Computed values

According to HSE03, a slab cut parallel to the (110) plane of Ru3Ir2NiAl2 (around 8 Å in thickness, indices relative to the ordered structure's axes, outermost Al exchanged for Cu) has a theoretical energy band gap of 0.00 eV.
According to r²SCAN+D3(BJ), a sheet of Pb2CdI6 [P-31m] (2 layers) has a cleaving energy of 0.17 J m⁻².
According to GW (G0W0 from r²SCAN), a neutral Cd self-interstitial in Mg2CdZn3O6 [Pm] (24-atom supercell) (remark: doubtful) has a theoretical maximum bandgap in the neighbourhood of the Fermi energy of 1.292 eV.
According to MS1, TiMo5Pt2 [P-4m2] has an average DOS within approximately ±0.4 eV of the Fermi level of 0.978 states/eV per atom.